First-principles data

| Compound | Space group | System | Theory | Result |
|---|---|---|---|---|
| cubic cadmium sulphide | F-43m, no. 216 | Fe(Cd) defect | r2SCAN meta-GGA | nearest-neighbour Fe–S distance, charge state 0 2.37 Å; iron displacement from the lattice site in the 0 charge state 0.04 Å |
| 2H-WS2 | P63/mmc | interstitial Fe | r²SCAN+rVV10 | nearest-neighbour Fe–S distance, charge state +1 2.16 Å; nearest-neighbour Fe–S distance, charge state 0 2.12 Å |